First-principles data

reaction Ru(Me-amd)2(CO)2* → Ru(CH3NC(CH3)NCH2)(Me-amd)(CO)2* + H* on Ru(0001), Me-amd: N,N'-dimethylacetamidinate
functional: r²SCAN+rVV10//rev-vdW-DF2
remark: this method puts whole depositions too far uphill
reaction energy at infinite separation of the adsorbed species: -0.49 eV

dissociation of adsorbed SiH2Cl2 into adsorbed SiHCl2 and adsorbed H on the Si-terminated (011) surface of PtSi (b < a < c setting) precovered with 6.3 Cl per nm², surface cell area 1.58 nm²
functional: rev-vdW-DF2
remark: not checked against measurements; the surface itself rearranges
reaction energy at infinite separation of the adsorbed species: 0.10 eV

MoO2Br(ads) → MoO2(ads) + Br(ads) on Si-terminated Mo5Si3(110)
functional: RPBE//rev-vdW-DF2
remark: this method puts whole depositions too far uphill
reaction energy at infinite separation of the adsorbed species: -0.24 eV

bare Al(111), reaction SiH3* → SiH2* + H* (further dissociation; following SiH4 → SiH3* + H*; the grafted Si is bonded to one Al of the surface), 1.10 nm² cell
functional: r²SCAN+rVV10
remark: not checked against measurements
reaction energy to the product, at the best site found: 0.48 eV

mono-F-terminated Si(100)-(2×1) (one F bonded to each dimer atom), etch step (*Si)2(*SiF)SiF + Cl(g) → (*Si)2SiClF + *SiF• (Cl• breaking the Si-Si dimer bond), 1.18 nm² surface cell
functional: r²SCAN+rVV10
remark: not checked against measurements; without the halogen atom's spin-orbit coupling
E(product) − E(separated reactants): -2.31 eV

adsorbate-free Ta(110), reaction WCl5 → WCl4* + Cl* (dissociative adsorption), 1.23 nm² surface cell
functional: rev-vdW-DF2//r²SCAN+rVV10
remark: not checked against measurements; other bonds change too
energy of the product relative to the separated reactants: -8.76 eV

otherwise H-passivated Ge(001)-2×1 surface, reaction SiH2Cl* + H* → SiH2* + HCl(g) (elimination from an adsorbed fragment; the group's Cl leaves with the other site's H) at the two atoms of one dimer (Ge-SiH2Cl and Ge-H), 2.56 nm² surface cell
functional: r²SCAN+rVV10
remark: not checked against measurements; the path's product lies well above the lowest
reaction energy including product desorption: 2.66 eV
reaction energy with products still adsorbed: 2.39 eV
E_des of the gaseous product: 0.26 eV

CCCHCCC(ads) → CCHCC(ads) + C2(ads) on IrAl(110) (Al/Ir termination, Al precoverage 15.6 nm⁻²), surface cell area 1.02 nm²
functional: optB88-vdW//rev-vdW-DF2
remark: not checked against measurements; the surface itself rearranges; an adsorbed state may be short-lived
reaction energy at infinite separation of the adsorbed species: 0.56 eV

amorphous SiOCN with 11% H (modelled as Si40O40N18C10H14), reaction Si-C + HBr → Si-Br + H-C of one molecule with one Si-C bond, at one 1.84 Å bond picked as typical, with the attacked Si bonded to 1 O and 3 C, and the leaving C to 2 H and 2 Si at angles of 105°, 109° and 114° to the bond
functional: rev-vdW-DF2 on r²SCAN+rVV10 geometries
remark: the same calculation in r2SCAN+rVV10 missed its lab check on reaction energies; the glass is a bond-switching model
reaction energy relative to the gas-phase molecule and the pristine glass (negative = exothermic): 0.79 eV

bond scission of adsorbed BH2 that gives BH* and H* on platinum (111)
functional: r²SCAN+rVV10//rev-vdW-DF2
remark: not checked against measurements
reaction energy at infinite separation of the adsorbed species: -0.69 eV

SnO2 (amorphous), reaction Sn-O + HBr → Sn-Br + H-O of one molecule with one Sn-O bond, at a typical 2.05 Å bond making Sn–O–Sn angles of 102° and 130°, target Sn bonded to 6 O, leaving O to 3 Sn
functional: rev-vdW-DF2 on r²SCAN+rVV10 geometries
remark: the same calculation in r2SCAN+rVV10 missed its lab check on reaction energies; a learned potential made the glass; other bonds change too; the search is unsure in glasses with a metal; includes a lasting rearrangement of the glass
reaction energy relative to the gas-phase molecule and the pristine glass (negative = exothermic): 2.97 eV

bond scission of adsorbed CHCCCHCHO that gives CHCCCHCO* and H* on iridium (100)
functional: RPBE//rev-vdW-DF2
remark: not checked against measurements
reaction energy at infinite separation of the adsorbed species: -0.40 eV

reaction Si2H6* → 2 SiH3* on Ni-terminated δ-Ni2Si(100) (axes b < a < c) precovered with 2.9 PF3 per nm², surface cell area 1.05 nm²
functional: RPBE//rev-vdW-DF2
remark: not checked against measurements; the layer rearranges into a higher form than its reference, and a lower one may exist; it may split as it lands
reaction energy at infinite separation of the adsorbed species: -0.46 eV

GeSe (amorphous), reaction Ge-Ge + NH3 → Ge-NH2 + H-Ge of one molecule with one Ge-Ge bond, attack on Ge bonded to 2 Se and 1 Ge at one representative 2.64 Å bond, displacing Ge bonded to 2 Se and 2 Ge at 109°, 111° and 131° to the breaking bond
functional: r²SCAN on r²SCAN+rVV10 geometries
remark: the same calculation in r2SCAN+rVV10 missed its lab check on reaction energies; a learned potential made the glass; other bonds change too; includes a lasting rearrangement of the glass
reaction energy relative to the gas-phase molecule and the pristine glass (negative = exothermic): 2.17 eV

reaction Al(MeCp)I* → Al(MeCp)* + I* on Al-terminated D023-ZrAl3(110)
functional: optB88-vdW//rev-vdW-DF2
remark: this method puts whole depositions too far uphill
reaction energy at infinite separation of the adsorbed species: -0.13 eV

NiAl(100) surface reaction of H2O* with O* to yield 2 OH* (terminating layer Al)
functional: optB88-vdW//rev-vdW-DF2
remark: not checked against measurements
reaction energy at infinite separation of the adsorbed species: -1.10 eV